First-principles data

Mn$_2$Te$_2$Se (C2/m) / r2SCAN+rVV10 / mass per unit volume 6.17 g cm⁻³ / energy above the lowest-energy combination of other phases 57 meV/atom / total DOS at the Fermi energy 0.28 per eV per atom
Mn$_4$Si$_3$ (P$\bar{3}$1m) / r2SCAN / largest local moment 2.89 μB / saturation magnetic polarisation J$_s$ 1.41 T / modulus of the electron spin polarization P(E$_F$) 40 % / energy of the lowest non-ferromagnetic order relative to the ferromagnetic state 63 meV per magnetic atom
MgAl2TiO6 (P1) / r2SCAN / E$_{form}$ -3.24 eV atom⁻¹
Li$_2$MoTcO$_6$ (R3) / r2SCAN+U / energy gain of the lowest magnetic state found (collinear or noncollinear) over the trial's own order 0.0 meV per magnetic atom / energy lowering due to spin noncollinearity with the structure frozen 0.0 meV per magnetic atom / E(lowest collinear) − E(noncollinear) 0.0 meV per magnetic atom / energy lowering from the most stable planar or collinear to a non-coplanar spin structure 0.0 meV per magnetic atom / energy of the FM state above the lowest magnetic order (collinear or noncollinear) 75 meV per magnetic atom / magnetization allowing for noncollinear spins 0.00 T
Mg3W2H18 (R-3c) / r2SCANh / reaction energy for H$_2$ evolution 0.16 eV per molecule / first-step weight loss due to H$_2$ release 2.64 %
TiMoN$_3$ (C2/m) / r2SCAN / volume 10.2 Å³ per atom
zinc orthosilicate phase III / r2SCAN / compression modulus 87 GPa
triberyllium dinitride (Pmma) / r2SCAN / E$_{form}$ -1.15 eV atom⁻¹; vs measured: Be3N2 (cubic, Ia-3): formation enthalpy = -588.27 kJ/mol (298.15 K)
rubidium ferrite (Pna2$_1$) / r2SCAN+U / compression modulus 54 GPa
MgGeTeO$_6$ (P321) / r2SCAN+U+rVV10 / mass per unit volume 5.70 g cm⁻³
Zn$_2$ZrTiTe$_6$ (P$\bar{3}$m1) / r2SCAN+rVV10 / mass per unit volume 5.86 g cm⁻³ / energy above the lowest-energy combination of other phases 128 meV/atom / cohesive energy 3.58 eV atom⁻¹ / total DOS at the Fermi energy 0.35 per eV per atom
Li$_8$TiAl$_7$Si$_8$ (F$\bar{4}$3m) / r2SCAN / compression modulus 67 GPa
Ni$_2$Sc$_2$Te$_5$ (P2$_1$/m) / r2SCAN+rVV10 / magnetic moment 0.00 Bohr magnetons per atom
ScAlZrSe$_5$ (C2/m) / r2SCAN+rVV10 / E$_{form}$ -1.49 eV atom⁻¹
Y$_3$In$_2$ (P4/mbm) / r2SCAN / mass per unit volume 5.68 g cm⁻³ / energy above the lowest-energy combination of other phases 51 meV/atom / cohesive energy 3.97 eV atom⁻¹ / total DOS at the Fermi energy 0.70 per eV per atom
Nb$_2$Fe (P4$_2$/mnm) / r2SCAN / compression modulus 169 GPa